Ge(110), each top Ge atom capped by one H, after adsorption of 4.4 HF nm⁻² (in-plane supercell area: 1.36 nm2) was studied in r2SCAN+rVV10 (remark: a rebuilt layer, which a real surface needn't reach), where its N_broken (back bonds, per cell) equals 9.
Within r2SCAN molecular dynamics, one impact of a neutral 75 eV Ar atom on pristine copper (111) surface (normally incident on a substrate at 0 K, aimed 0.1 Å off the center of the widest hollow among the outermost atoms, along a line 1.36 and 1.47 Å from two top-layer copper atoms, depths from the outermost substrate atom, negative on the vacuum side) (remark: one trajectory, not a mean) is found to have an E_k(slab) after 345.6 fs of 11.00 eV and an E_k(slab) after 387.5 fs of 10.62 eV.
A Ga atom (with a share of the trapped electrons; neighbours O at 1.84, 1.98 and 1.98 Å; nearest metal Ga at 2.48 Å; 1.42 Å from the defect) at an O vacancy with one H 2.1 Å away (charge -1; as H on metal; the missing O was bonded to 2 Ga and 1 Zn; the metals nearest to the vacant site are Ga at 1.4 Å, Ga at 1.4 Å, Zn at 2.1 Å, In at 3.1 Å and Zn at 3.1 Å) in amorphous InGaZnO_x (In/Ga/Zn molar ratio 1/1/2) was studied in r²SCAN (remark: not checked against measurements; a learned potential made the glass; metals trap two of the electrons, and in HSE06 such forms are almost never as stable as charge +1; without the cell's charged background, about 0.2 eV higher per unit of positive charge; with the core hole its sign may differ), where its initial-state contribution to the Ga 1s binding energy shift from the average over Ga atoms in the defect-free film equals 0.27 eV and its Ga 1s BE shift (initial state only, same atom, defective minus pristine) equals 0.48 eV.
Within optB88-vdW//rev-vdW-DF2, Co(CO)3(NO) adsorbed on Si-terminated CoSi2(111) precovered with 8.1 H per nm² (1.12 nm² cell) (remark: the same calculation in rev-vdW-DF2 missed its lab check on clean surfaces; the layer rearranges into a lower form than its reference) is found to have an E_ads (negative if bound) of -0.55 eV and an E_ads − E_ads(clean surface), positive if weaker of -0.03 eV.